Calculated properties

Fe3Pt, (111) film, about 9 Å thick, with Mn for the outermost Fe | GGA-PBEsol | density of states N(E) averaged over approximately E_F ± 0.2 eV 1.080 states/eV per atom | spin polarisation near the Fermi level -61.69 % | maximum atom-resolved spin moment 3.739 Bohr magnetons
AlB2-type MgB2 (P6/mmm), (11-20) surface, 9.1 Å film | vdW-DF-cx | density of states N(E) averaged over approximately E_F ± 0.2 eV 0.261 states/eV per atom
SnNiSb₂(112̄0) surface (#160), 4.2 Å film | GGA-PBEsol | density of states N(E) averaged over approximately E_F ± 0.2 eV 0.926 states/eV per atom
C54 titanium disilicide(010) surface (#70), 8.2 Å film | GGA-PBEsol | density of states N(E) averaged over approximately E_F ± 0.2 eV 0.544 states/eV per atom
CdHgScNa(110) surface (#99), 9.8 Å film | GGA-PBEsol (remark: doubtful) | density of states N(E) averaged over approximately E_F ± 0.2 eV 0.919 states/eV per atom
Li5Sn2 (R-3m), (0001) surface, 19.8 Å film | PBE+SOC | density of states N(E) averaged over approximately E_F ± 0.2 eV 0.354 states/eV per atom
MnP-type iridium monosilicide(001) surface (#62), 6.3 Å film | GGA-PBE | density of states N(E) averaged over approximately E_F ± 0.2 eV 0.466 states/eV per atom
NiAs-type PbPt(101̄0) surface, 11.2 Å film | GGA-PBE | density of states N(E) averaged over approximately E_F ± 0.2 eV 0.456 states/eV per atom